C (carbon) (space group #227) | rev-vdW-DF2 | calculated smallest direct gap 5.622 eV [measured: smallest direct gap = 7.02 eV (diamond, single crystal, 295 K, type IIb, optical)]
ScZn4 (space group #139) | DFT (LDA) | lowest optical phonon at the zone centre (negative if imaginary) -27.83 cm⁻¹
Pt3TeO6 (space group #146) | DFT-PBEsol | density 10.34 g/cm³ | mean distance to the nearest neighbour 2.026 Å | lattice constant a 5.094 Å | lattice constant c 17.34 Å | mean distance from the Pt site to its 6 nearest neighbours 2.199 Å
Al4PAs3 (space group Pmm2) | DFT-PBE | static dielectric constant 11
In3Sb2As (space group P3m1), +0.75% shear strain between [0001] and [11-20] | B3LYP (remark: doubtful: the run may have ended in a false, metastable or unconverged electronic or spin state) | calculated smallest direct gap 0.510 eV
LiBiTi2O6 (space group #25), +2.4% uniaxial strain parallel to [100] | DFT-PBE (remark: doubtful) | electron effective mass 1.40 m_e
SnAl2 (space group #164), same cell size and shape as GaAl2 | DFT-PBE | lowest optical phonon at the zone centre (negative if imaginary) 55.20 cm⁻¹
NaLaHf2O6 (space group #121) | DFT-r2SCAN | volume 13 Å³/atom